| formula | symmetry | case | theory | remark | substitutional energy [eV] |
|---|---|---|---|---|---|
| ilmenite-type cadmium metastannate | - | Al atom occupying a Cd lattice site (AlCd), 1 in every 8 substituted | LDA | doubtful: it includes the strain energy of another functional's geometry | -3.0 |
| GaNiIr2 | Fm-3m, no. 225 | Fe atom occupying an Ir lattice site (FeIr), 1 in every 16 substituted | PBEsol | - | -0.2 |
| lithium niobite (LiNbO2) | - | Sc atom occupying a Nb lattice site (ScNb), 1 in every 8 substituted | PET-OMat-S (machine-learned potential) | - | -1.1 |
| L12 PdCu3 | Pm-3m | Lu substituting for Pd, 1 in 8 | MACE-MPA-0 (machine-learned potential) | - | 0.1 |
| LaNi2In | P63/mmc | Ba substituting for La, 1 in 8 | BEEF-vdW | doubtful: it includes the strain energy of another functional's geometry | 1.2 |
| B5N4As | Imm2, No. 44 | B-site Zn (next to 3 N), 1 in 25 | PBEsol | - | 2.2 |
| gamma-molybdenum monocarbide | P-6m2, no. 187 | Ca atom occupying a Mo lattice site (CaMo), 1 in every 18 substituted | r2SCAN+SOC | - | 5.1 |
| Zn4Hg3Te7 | P1, no. 1 | Cd atom occupying a Hg lattice site (CdHg) (site 1 of 3), 1 in every 6 substituted | HSE06 | doubtful: it includes the strain energy of another functional's geometry | -0.6 |
| gadolinium pyrogermanate | P1, no. 1 | Si atom occupying a Ge lattice site (SiGe) (site 4 of 4), 1 in every 8 substituted | PBEsol | - | -3.5 |
| ZnKP | P63/mmc, no. 194 | Te atom occupying a P lattice site (TeP), 1 in every 8 substituted | r2SCAN+rVV10 | - | 0.8 |
| WV8 | I4/mmm, no. 139 | Cr atom occupying a vanadium lattice site (Cr_V) (14-fold site), 1 in every 24 substituted | r2SCAN | - | 0.2 |
| K2NiF4-type ZrBa2O4 | - | Co atom occupying a Zr lattice site (CoZr), 1 in every 5 substituted | PBEsol | doubtful | 8.0 |